{"compound": "Sc(BF4)3", "space_group": "P63/m", "method": "DFT (r2SCAN)", "mean Bader charge (Sc) [e]": 2.36, "mean Bader charge (B) [e]": 2.52, "mean Bader charge (F) [e]": -0.83}
{"compound": "monoclinic C11H18O3S2", "space_group": "C2", "method": "r²SCAN + spin-orbit coupling", "r2SCAN gap with the coupling [eV]": 3.10}
{"compound": "monoclinic Sc6BiSb5", "space_group": "C2/m", "method": "r²SCAN+rVV10", "permittivity at 633 nm (ε1)": 8.2, "permittivity at 633 nm (ε2)": 16}
{"compound": "orthorhombic BaCuH3", "space_group": "Cmc2_1", "method": "DFT (r2SCAN)", "energy above hull [meV/atom]": 0.0, "cohesive energy [eV/atom]": 3.02, "density [g/cm³]": 4.77}
{"compound": "orthorhombic Ca2Au3Al2", "space_group": "Cmcm", "method": "DFT (r2SCAN)", "mean Bader charge (Ca) [e]": 1.43, "mean Bader charge (Au) [e]": -2.00, "mean Bader charge (Al) [e]": 1.58}
{"compound": "orthorhombic Ba3MgSn2", "space_group": "Ibam", "method": "DFT (r2SCAN)", "hole mass (along c) [m_e]": 0.54, "hole mass (along a) [m_e]": 0.81, "hole mass (along b) [m_e]": 1.8}
{"compound": "monoclinic ordered Cs0.5Rb0.5RuS2", "space_group": "Cm", "method": "r²SCAN+rVV10", "mean Bader charge (Cs) [e]": 0.80, "mean Bader charge (Rb) [e]": 0.83, "mean Bader charge (Ru) [e]": 0.56, "mean Bader charge (S) [e]": -0.68}
{"compound": "monoclinic Ba2CeAg2Se5", "space_group": "C2/m", "method": "DFT (r2SCAN)", "r2SCAN gap without the coupling [eV]": 0.36}
{"compound": "monoclinic Cu2PuBr6", "space_group": "P2_1/c", "method": "r²SCAN+U+rVV10", "nearest neighbours (Cu–Br) [Å]": 2.39, "nearest neighbours (Pu–Br) [Å]": 2.76}
{"compound": "rhombohedral Y2MnAl3", "space_group": "R-3m", "method": "DFT (r2SCAN)", "colour CIELAB (L*)": 79, "colour CIELAB (a*)": 1, "colour CIELAB (b*)": 6, "colour CIELAB (C*)": 6}
{"compound": "rhombohedral Li8PbSn2", "space_group": "R-3m", "method": "DFT (r2SCAN)", "reflectance (450 nm) [%]": 39, "reflectance (550 nm) [%]": 35, "reflectance (633 nm) [%]": 35, "reflectance (650 nm) [%]": 36}
{"compound": "monoclinic Sr3AcV2O8", "space_group": "C2", "method": "r²SCAN+U", "nearest neighbours (V–O) [Å]": 1.86, "nearest neighbours (Ac–O) [Å]": 2.46, "nearest neighbours (Sr–O) [Å]": 2.49}
{"compound": "tetragonal Y5Cu2Bi", "space_group": "I4/mcm", "method": "DFT (r2SCAN)", "states at the Fermi level per eV per atom of its element (Y 4d)": 1.12, "states at the Fermi level per eV per atom of its element (Cu 3d)": 0.10, "states at the Fermi level per eV per atom of its element (Bi 6s)": 0.014, "states at the Fermi level per eV per atom of its element (Bi 6p)": 0.17}
{"compound": "monoclinic CsHf2Br9", "space_group": "P2/c", "method": "r²SCAN+rVV10", "elastic constant (C46) [GPa]": -0.4}
{"compound": "orthorhombic Ac3As2Se", "space_group": "Immm", "method": "r²SCAN+rVV10", "states at Fermi level with spin-orbit coupling [per eV per atom]": 0.29}
{"compound": "tetragonal Sc2RuIn", "space_group": "P4/mmm", "method": "DFT (r2SCAN)", "formation energy [eV/atom]": -0.7}